{"formula": "thermal decomposition of gaseous Ru(CO)4 to solid ruthenium and 4 CO(g)", "xc": "CCSD(T) with measured sublimation enthalpies", "reaction enthalpy at 298 K [eV]": 0.55}
{"formula": "reaction MoCp(CO)2(NO)(g) + 3 H2O(g) → Mo(s) + HCN(g) + 6 CO(g) + 5 H2(g)", "xc": "ωB97M-V with measured sublimation enthalpies", "remark": "this method missed its lab check", "reaction enthalpy at 298 K [eV]": 3.69}